Simulation summary

r2SCAN+rVV10 run on C3H6N8O6 (P-1), at 2 GPa finished: electron band mass = 5.70 m_e
rev-vdW-DF2 run on beryllium selenide (P-3m1) finished: C33 = 36.39 GPa, C44 = 5.55 GPa, Hill-averaged Poisson ratio = 0.262
PET-MAD-S 1.6 (machine-learned potential) run on Hg8S3Se4Te (P4/mmm) finished: mean atomic volume = 24 Å^3/atom
TASK run on CuInSbTe4 (Imma) finished: calculated energy gap = 0.0 eV
HSE06+D3(BJ) run on Lu2CCl2 (R-3m), -2% uniaxial strain along [1-100] finished: calculated lowest direct band-gap energy E_dir = 1.759 eV
rVV10 run on GeH3BrClF (Pnma) finished: electron band mass = 1.98 m_e
HSE06 run on Bi6O8S (R-3) finished: photon energy at which the absorption coefficient reaches 10 μm⁻¹ = 3.502 eV, power reflection coefficient at 589 nm = 19.98 %, n at 589 nm = 2.616, k at 589 nm = 0.000, n at 193 nm = 2.095, k at 193 nm = 1.673
vdW-DF-cx run on ScCuSe2 (scandium copper selenide) (R-3m) finished: mean atomic volume = 25 Å^3/atom